{"compound": "Ge2VO6", "space_group": "P42/mnm, tetragonal", "method": "r²SCAN+U", "rigidity modulus [GPa]": 149, "Young's modulus E [GPa]": 374}
{"compound": "LuYFe4", "space_group": "F-43m, cubic", "method": "r²SCAN", "maximum atomic magnetic moment μ_max [Bohr magnetons]": 2.55, "magnetisation μ_0M [T]": 0.90, "spin polarization ratio at the Fermi energy (absolute value) [%]": 80, "lowest energy among non-FM spin configurations, referenced to FM [meV per magnetic atom]": 83}
{"compound": "Zn2In3", "space_group": "I-43d, cubic", "method": "r²SCAN", "ρ [g/cm3]": 6.60, "E_coh per atom [eV atom⁻¹]": 1.85, "DOS at the Fermi level [per eV per atom]": 0.436}
{"compound": "PbGe3O8", "space_group": "P-3m1, trigonal", "method": "r²SCAN", "calculated band gap [eV]": 1.51}
{"compound": "Sn4Se3S", "space_group": "R-3m", "method": "r²SCAN+rVV10", "ρ [g/cm3]": 5.50, "E_coh per atom [eV atom⁻¹]": 3.55}
{"compound": "chalcopyrite CuBTe2", "method": "HSE06+D3", "remark": "without LO-TO splitting", "highest optical phonon frequency at Γ [1/cm]": 580}
{"compound": "LaPtSb", "space_group": "F-43m, cubic", "system": "temperature: 300", "method": "HSE06", "lattice contribution to the thermal conductivity at room temperature, maximum over all directions (Boltzmann transport, HSE06) [W m-1 K-1]": 1.23, "isotopically pure mean κ_L at room temperature (HSE06, BTE) [W m-1 K-1]": 1.23, "four-phonon contribution to the total scattering rate of heat-carrying phonons at room temperature (HSE06) [%]": 19, "Λ_50 at room temperature (phonon BTE, HSE06) [nm]": 13.6, "lattice contribution to the a-axis thermal conductivity at room temperature (HSE06 + BTE) [W m-1 K-1]": 1.23, "HSE06 phonon thermal conductivity in the b direction at room temperature from Boltzmann transport theory [W m-1 K-1]": 1.23}
{"compound": "delafossite CuFeO2", "space_group": "R-3m", "system": "(01-12) surface", "method": "r²SCAN+rVV10", "ionization energy [eV]": 4.96}